Calculated properties

Crystal & Space group & Case & Theory & Remark & Result & experiment \\
\hline
3R-MoS$_2$ & - & two-dimensional crystal, N = 2 layers & DFT (PBEsol) & - & theoretical band gap 1.17 eV & - \\
GeBiSbSe$_4$ & R3m, No. 160 & two-dimensional crystal, thickness 1 layer & rev-vdW-DF2 & - & mean nearest-neighbor separation 2.805 Å; vertical distance between the top and bottom atoms 10.60 Å; lattice constant a 4.029 Å & - \\
HfVSi & P4/nmm, No. 129 & (100) surface plane, film 3.6 angstroms in thickness & DFT-LDA & doubtful: it includes the strain energy of another functional's geometry & γ$_{surf}$ 2.83 J/m^2 & - \\
Ta$_2$O$_5$ & Cmmm, No. 65 & (010) surface plane, film 19.7 angstroms in thickness & r2SCAN meta-GGA & - & electron affinity (EA) 4.48 eV & Ta2O5 (phase not stated): electron affinity 3.3 eV \\
fcc Co & - & (001) surface plane, film 3.5 angstroms in thickness & DFT (PBE) & - & near-Fermi-level density of states (DOS, window half-width ≈ 0.2 eV) 1.152 states/eV per atom; spin polarization near E$_F$ -72.95 %; highest spin magnetic moment among all atomic sites 1.768 μB & - \\
SrAu$_2$As$_2$ & P4/nmm, No. 129 & (100) surface plane, film 4.5 angstroms in thickness & DFT (PBEsol) & - & work function Φ 3.95 eV & - \\
CoAu & P4/mmm & (110) surface, 9.8 Å film & DFT (PBEsol) & - & magnetic moment per atom 0.91 μB per atom & - \\
TaNbC & P3m1, No. 156 & (11-20) surface plane, film 7.8 angstroms in thickness & DFT (PBEsol) & - & work function Φ 3.56 eV & - \\